PET-OMAD-S (machine-learned potential) predicts that V<sub>P</sub> (q = 0) (site 2 of 4) in trigonal HfZr<sub>3</sub>P<sub>4</sub> (space group P3m1, #156) (32 atoms per supercell, pure elements as reference) has a formation energy of 3.59 eV.
optPBE-vdW predicts that orthorhombic Fe<sub>3</sub>Pt<sub>4</sub>Ni<sub>4</sub> (space group Immm, #71) has a net magnetic moment of 1.12 μB per atom.
MS-B86bl gives Te<sub>I</sub> (site 1 of 2) in rhombohedral CsRb<sub>2</sub>YI<sub>6</sub> (space group R3, #146) (1 of 18 replaced) a calculated widest gap near the Fermi level of 2.391 eV and a calculated gap between filled and empty levels of 0.815 eV.
r2SCAN+D3(BJ) predicts that tetragonal Ca<sub>3</sub>Cu<sub>2</sub>O<sub>4</sub>Br<sub>2</sub> (space group I4/mmm, #139) has a volume of 15.6 Å³ per atom.
PBEsol gives the (001) face of antiferroelectric sodium cyanide (4.9 Å thick layer) a surface energy of 0.45 J/m².
PBEsol gives CsMgAgS2 (space group Cmme) a mean electron effective mass of 0.41 electron masses.
PET-OMAD-S (machine-learned potential) predicts that the (100) surface of LaHf2Ir2 (space group I4/mmm) (4.5 Å film) has a surface energy of 1.50 J/m².
PBEsol predicts that the (11-20) surface of FrLuS2 (space group P63/mmc) (4.0 Å film) has an electron affinity of 2.20 eV.
r2SCAN predicts that orthorhombic Sr<sub>2</sub>OTe (space group Cmcm, #63) has a calculated smallest direct gap of 2.027 eV.
r2SCAN predicts that the (100) face of tetragonal PbTe<sub>3</sub> (space group P4/nmm, #129) (8.9 Å thick layer) has a mean distance to the nearest neighbour of 2.939 Å, a distance between the film's outermost nuclei of 7.527 Å and a shortest distance between two atoms of 2.694 Å.
r2SCAN predicts that the (110) face of orthorhombic Hf<sub>3</sub>SiN (space group Cmcm, #63) (9.6 Å thick layer) has a density of states within about 0.2 eV of the Fermi level of 0.593 states/eV per atom.
r2SCAN+rVV10 gives Hf<sub>Zr</sub> in tetragonal ScZrBi (space group I4/mmm, #139) (1 of 10 replaced) a substitution energy of 0.34 eV.
r2SCAN gives tetragonal Mg<sub>3</sub>TiCo<sub>4</sub> (space group P4/mmm, #123) a density of states within about 0.4 eV of the Fermi level of 0.820 states/eV per atom.
SCAN+rVV10 predicts that the (010) face of monoclinic PbSn<sub>5</sub>Te<sub>6</sub> (space group C2/m, #12) (13.4 Å thick layer) has an ionization potential of 4.64 eV.
r2SCAN predicts that H<sub>i</sub> (q = 0) in tetragonal MoNi<sub>14</sub>Ga (space group P4/mmm, #123) (32 atoms per supercell, pure elements as reference) has a formation energy of 0.01 eV.
PBEsol predicts that the (010) surface of RuSb (space group Pnma) (5.7 Å film) has a work function of 4.61 eV.
r2SCAN+D3(BJ)-ATM gives the (101) surface of Ca3Ga2O6 (space group I4/mmm) (3.7 Å film) a surface energy of 1.05 J/m².
r2SCAN gives triclinic Ba<sub>4</sub>SrPbCa<sub>2</sub>Se<sub>6</sub>S<sub>2</sub> (space group P1, #1) a mean electron effective mass of 0.46 electron masses.
BEEF-vdW gives a (11-20) thin film of HfAgZn (thickness ~9 Å, Au replacing the outermost Ag atoms) a density of states within about 0.2 eV of the Fermi level of 0.963 states/eV per atom.
HSE12s gives the (11-20) face of hexagonal TaCrAlC (space group P-6m2, #187) (7.4 Å thick layer) a density of states within about 0.2 eV of the Fermi level of 0.293 states/eV per atom, a spin polarisation near the Fermi level of -17.49 % and a largest spin moment on one atom of 3.073 μB.
PBEsol gives V<sub>Na</sub> (q = 0) (site 2 of 2) in rhombohedral Na<sub>2</sub>LiScCl<sub>6</sub> (space group R3, #146) (supercell size: 40 atoms) (remark: doubtful: the moment doesn't fit the electron count, so bands are partly filled on this k-mesh) a net spin moment of the cell of 0.811 μB and a largest spin moment on one atom of 0.066 μB.
PBEsol predicts that Sn<sub>Sb</sub> in cubic neptunium antimonide (space group Fm-3m, #225) (1 of 16 replaced) has a substitution energy of 1.23 eV.
PET-OMat-S (machine-learned potential) predicts that the (110) face of half-Heusler ScPtSn (11.2 Å thick layer) has a surface energy of 1.09 J/m².
r2SCAN gives Xe<sub>i</sub> (q = 0) in trigonal CsCdVCl<sub>6</sub> (space group P312, #149) (supercell size: 27 atoms) a largest shift of a host atom of 0.326 Å.
r2SCAN gives F<sub>S</sub> (site 3 of 3) in enargite-type Cu<sub>3</sub>SbS<sub>4</sub> (1 of 16 replaced) a lattice constant a of 7.577 Å, a lattice constant b of 6.486 Å, a lattice constant c of 6.213 Å, a mean distance from the doped site to its 4 nearest neighbours of 2.343 Å and a change in volume per atom of -1.426 %.
r2SCAN gives Y<sub>Th</sub> (4-fold site) in rhombohedral thorium(IV) nitride (space group R-3m, #166) (1 of 21 replaced) a substitution energy of 1.51 eV.
PET-OMat-S (machine-learned potential) gives monoclinic SrCa<sub>5</sub>Pt<sub>3</sub>Li<sub>3</sub> (space group Cm, #8) a formation energy of -0.52 eV per atom.
optPBE-vdW gives the (100) face of monoclinic Y<sub>2</sub>IrNi (space group P2<sub>1</sub>/m, #11) (15.6 Å thick layer) (remark: doubtful: it includes the strain energy of another functional's geometry) a surface energy of 1.07 J/m².
r2SCAN+SOC gives a neutral H interstitial in Y2Pd2Al (space group P4/mbm) (30-atom cell) a density of states within about 0.4 eV of the Fermi level of 0.565 states/eV per atom.
LDA predicts that a neutral Zn vacancy (site 3 of 3) in La2Zn4Ga3Sn (space group P-4m2) (30-atom cell) has a density of states within about 0.4 eV of the Fermi level of 0.310 states/eV per atom.
HSEsol predicts that CoWP2 (space group P63/mmc) has a calculated band gap of 0.00 eV.
r2SCAN gives the (110) surface of MgRhPdZn (space group F-43m) (6.4 Å film) a calculated band gap of 0.00 eV.